Calculated properties

tetragonal HfO2, (100) facet, 7.2 Å thick film / SevenNet-0 (machine-learned potential) / E_surf: 1.0 J/m^2
ThGaSi [I-4m2], (100) facet, 6.2 Å thick film / MACE-MPA-0 (machine-learned potential) / E_surf: 1.2 J/m^2
chalcopyrite CuGaS2, (110) facet, 5.7 Å thick film / PET-MAD-S 1.6+D3(BJ) (machine-learned potential) / E_surf: 0.7 J/m^2
2H-GaSb, (11-20) facet, 6.5 Å thick film / SevenNet-l3i5 (machine-learned potential) / E_surf: 0.3 J/m^2
TiZrCN [P4/mmm], (110) facet, 4.5 Å thick film / r²SCAN+rVV10 (remark: doubtful: it includes the strain energy of another functional's geometry) / E_surf: 1.7 J/m^2
AgCoO2 [R-3m], (11-20) surface, 8.5 Å film / DFT-r2SCAN / E_surf: 1.7 J/m^2
AgCuAl2 [P4mm], (110) facet, 4.0 Å thick film / PBE+D3 (remark: doubtful: it includes the strain energy of another functional's geometry) / E_surf: 1.5 J/m^2
ordered Hf0.5Ti0.5N [P4/nmm], (100) facet, 7.8 Å thick film / DFT-PBEsol (remark: doubtful: it includes the strain energy of another functional's geometry) / E_surf: 3.0 J/m^2
ilmenite-type LiAsO3, (11-20) facet, 9.6 Å thick film / DFT-PBE (remark: doubtful: it includes the strain energy of another functional's geometry) / E_surf: 0.8 J/m^2
AuCu3-type MgPd3, (111) facet, 4.5 Å thick film / DFT (LDA) (remark: doubtful: it includes the strain energy of another functional's geometry) / E_surf: 1.7 J/m^2
ordered Ta0.5Nb0.5C [R-3m], (11-20) facet, 4.7 Å thick film / DFT-r2SCAN / E_surf: 3.5 J/m^2
SiC [Ama2], (100) facet, 4.3 Å thick film / optB86b-vdW (remark: doubtful: it includes the strain energy of another functional's geometry) / E_surf: 0.7 J/m^2 [expt.: SiC (hexagonal, P63mc): mean surface energy 3 J/m²]